1. crystalline Si₃Ge (P-4m2) with 7.5×10²⁰ cm⁻³ of Mg impurities at 2.08% Si-site occupancy, long-range-ordered alloy, q = 0 dopant with periodic images, nearest neighbors 2 Si and 2 Ge, r2SCAN lattice of the undoped host, site point group mm2: DFT-r2SCAN (remark: not checked against measurements) lattice strain along c if the cell were freed 0.463 %, lattice strain perpendicular to c if the cell were freed 0.167 %, linear lattice strain per dopant density 3.52 Å³, theoretical change in the band gap from the dopants' lattice strain alone 0.003 eV